According to r2SCAN, Mg2NiTi5N8 in C2/m has a formation energy of -1.49 eV/atom. At the r2SCAN level, AuCa2O3 in Pmmm (non-spin-polarized) shows a formation energy of -2.19 eV/atom. According to r2SCAN, FeTh in Cmcm has a formation energy of 0.13 eV/atom. At the r2SCAN level, O32PPt8ReS6 in P2 shows a formation energy of -1.07 eV/atom. According to r²SCAN+rVV10, Sb4Ti3 in C2/m has a formation energy of -0.42 eV/atom. At the revTPSS level, FeO2 in P42/mnm shows a formation energy of -1.24 eV/atom. At the r²SCAN+U level, Lu2O5Ti in I-4 shows a formation energy of -3.74 eV/atom. At the r²SCAN+rVV10 level, AsC3Sb5 in C2/m shows a formation energy of 0.01 eV/atom. At the r²SCAN+rVV10 level, Ga2Te in P-3m1 shows a formation energy of -0.15 eV/atom. At the r2SCAN level, GeSr6 in P-62m shows a formation energy of -0.11 eV/atom. At the r²SCAN+rVV10 level, V3Sb4 in Fmmm shows a formation energy of -0.15 eV/atom. At the r2SCAN level, MgO6Y2Zr in R3 shows a formation energy of -3.58 eV/atom. According to r2SCAN, Co4HNi7Pd in P4/mmm has a formation energy of 0.03 eV/atom. According to r²SCAN+rVV10, Al3BiTe6 in P-31m has a formation energy of -0.41 eV/atom. According to r2SCAN, LiSc4AlSe8 in F-43m has a formation energy of -1.74 eV/atom. At the HSE06 level, LiNd2OsO6 in P21/c shows a formation energy of -2.51 eV/atom.